Simulation summary

With HSE06 on r²SCAN geometries, we obtain for an O atom (bonded to 2 In and 1 Zn at 1.99 to 2.09 Å) in In-Zn-O in the amorphous phase (In:Zn at. ratio 5:1) (defect-free, melt-quenched sample 3) (remark: such values missed their lab check; a learned potential made the glass) a NQCC C_Q for ¹⁷O of 3.81 MHz. Calculations on an O atom (bonded to 3 Ga at 1.86 to 2.01 Å) in amorphous Ga2O3 (defect-free, quenched sample 5) with HSE06 on r²SCAN geometries (remark: such values missed their lab check; a learned potential made the glass) yield a NQCC C_Q for ¹⁷O of 7.15 MHz. With HSE06 on r²SCAN geometries, we obtain for an O atom (bonded to 4 In; 2.66 Å from the defect) at an O vacancy holding two H (charge 0; as two H on metals; the missing O was bonded to 4 In; nearest metals In at 2.1 Å, In at 2.2 Å, In at 2.4 Å, In at 2.6 Å and In at 3.8 Å) in amorphous In-Ga-Zn oxide (In:Ga:Zn = 3:1:1) (remark: such values missed their lab check; a learned potential made the glass; the structure isn't a minimum in HSE06) a NQCC C_Q for ¹⁷O of 3.76 MHz. Calculations on an O atom (bonded to 3 Ga; 2.70 Å from the defect) at interstitial H (charge -1; as a hydroxyl; nearest metals Ga at 2.3 Å, Ga at 2.4 Å, Ga at 2.6 Å, Zn at 2.7 Å and Ga at 3.1 Å) in Ga-Zn-O in the amorphous phase (Ga:Zn at. ratio 5:1) with r2SCAN (remark: such values missed their lab check; a learned potential made the glass; metals trap two of the electrons) yield a NQCC C_Q for ¹⁷O of 6.38 MHz and a quadrupolar asymmetry parameter ηQ of 0.04. Calculations on an O atom (bonded to 4 Zn; 3.46 Å from the defect) at interstitial H (charge -1; as a hydroxyl; nearest metals Zn at 2.4 Å, Zn at 2.5 Å, Zn at 2.8 Å, Zn at 2.8 Å and Zn at 2.8 Å) in In-Zn-O in the amorphous phase (In:Zn at. ratio 1:1) with HSE06 on r²SCAN geometries (remark: such values missed their lab check; a learned potential made the glass; it may ionize in a larger cell; metals trap two of the electrons, and in HSE06 such forms are almost never as stable as charge +1) yield a NQCC C_Q for ¹⁷O of 2.18 MHz. With LAK on r²SCAN geometries, we obtain for an O atom (bonded to 1 In and 2 Zn; 2.91 Å from the defect) at two interstitial H from a split H2 (charge 0; as one H on metal and a hydroxyl; the metals nearest to either H are Zn at 1.6 Å, Zn at 2.4 Å, Zn at 2.5 Å, In at 2.6 Å and In at 2.7 Å) in In-Zn-O in the amorphous phase (In:Zn at. ratio 1:5) (remark: such values missed their lab check; a learned potential made the glass; includes a lasting rearrangement of the glass) a NQCC C_Q for ¹⁷O of 4.44 MHz. With HSE06 on r²SCAN geometries, we obtain for an O atom (bonded to 4 In; 2.87 Å from the defect) at an O vacancy holding one H (charge -1; as H on metal; the missing O was bonded to 1 In, 1 Ga and 2 Zn; nearest metals Ga at 1.7 Å, Zn at 1.9 Å, Zn at 1.9 Å, In at 2.6 Å and Ga at 3.2 Å) in amorphous In-Ga-Zn oxide (In:Ga:Zn = 4:2:3) (remark: such values missed their lab check; a learned potential made the glass; metals trap two of the electrons, and in HSE06 such forms are almost never as stable as charge +1) a NQCC C_Q for ¹⁷O of -2.04 MHz. Calculations on an O atom (bonded to 2 In and 2 Zn at 1.99 to 2.17 Å) in In-Zn-O in the amorphous phase (In:Zn at. ratio 2:1) (defect-free, melt-quenched sample 6) with r2SCAN (remark: such values missed their lab check; a learned potential made the glass) yield a NQCC C_Q for ¹⁷O of -2.16 MHz and a quadrupolar asymmetry parameter ηQ of 0.86. Calculations on an O atom (bonded to 1 In and 2 Ga; 1.98 Å from the defect) at interstitial H (charge -1; as a hydroxyl; nearest metals Ga at 2.5 Å, In at 2.5 Å, In at 2.9 Å, In at 2.9 Å and Ga at 2.9 Å) in In-Ga-O in the amorphous phase (In:Ga at. ratio 2:1) with HSE06 on r²SCAN geometries (remark: such values missed their lab check; a learned potential made the glass; metals trap two of the electrons, and in HSE06 such forms are almost never as stable as charge +1; includes a lasting rearrangement of the glass) yield a NQCC C_Q for ¹⁷O of 3.97 MHz. Calculations on an O atom (bonded to 1 In and 2 Ga; 2.60 Å from the defect) at interstitial H (charge -1; as H on metal; nearest metals In at 1.8 Å, In at 2.0 Å, Ga at 2.8 Å, Ga at 2.8 Å and In at 3.2 Å) in In-Ga-O in the amorphous phase (In:Ga at. ratio 1:5) with HSE06 on r²SCAN geometries (remark: such values missed their lab check; a learned potential made the glass; usually not the lowest form at this charge; includes a lasting rearrangement of the glass) yield a NQCC C_Q for ¹⁷O of 5.06 MHz. Calculations on an O atom (bonded to 3 Ga; 2.55 Å from the defect) at interstitial H (charge -1; as H on metal; nearest metals Zn at 1.6 Å, Ga at 1.8 Å, Ga at 2.4 Å, Ga at 2.8 Å and Ga at 2.9 Å) in a-InGaZnO (In:Ga:Zn = 1:4:1) with HSE06 on r²SCAN geometries (remark: such values missed their lab check; a learned potential made the glass; usually not the lowest form at this charge; includes a lasting rearrangement of the glass) yield a NQCC C_Q for ¹⁷O of 6.59 MHz. Calculations on an O atom (bonded to 3 Ga at 1.86 to 1.97 Å) in In-Ga-O in the amorphous phase (In:Ga at. ratio 1:1) (defect-free, melt-quenched sample 6) with HSE06 on r²SCAN geometries (remark: such values missed their lab check; a learned potential made the glass) yield a NQCC C_Q for ¹⁷O of 5.41 MHz.